At the SevenNet-0 (machine-learned potential) level, magnetite (Fe₃O₄) in Fd-3m (ε_[001] = -3%, uniaxial) (remark: without LO-TO splitting) shows a top optical phonon of 564 cm-1. Experimentally, unstrained Fe3O4 (inverse spinel, Fd-3m) has a highest zone-centre phonon of 664.9 cm⁻¹ (A1g Raman mode, Raman spectroscopy).
According to HSE12, BaAuAs in P-6m2 has a volume of 27.5 Å³/atom.
According to r²SCAN, MgZnO2 in P4/mmm (at 10 GPa) has a mean lattice thermal conductivity at 300 K of 32.97 W/(m K), a lattice thermal conductivity across the c axis at 300 K of 33.71 W/(m K), a lattice thermal conductivity along the c axis at 300 K of 31.48 W/(m K) and a mean lattice thermal conductivity at 300 K with a single isotope of each element of 34.44 W/(m K).
At the MS0 level, Sr₄PbTeSe₄ in I4/m (remark: doubtful: it includes the strain energy of another functional's geometry) shows an energy of formation of -1.82 eV/atom.